DFT results

## Pd4PtSnP(112) surface (#123)
DFT (PBE) results
C adsorption energy (PBE): 3.29 eV
PBE E_ads(CH3): 0.61 eV
difference in adsorption energies Ead(C) − Ead(CH3) at the GGA-PBE level: 2.68 eV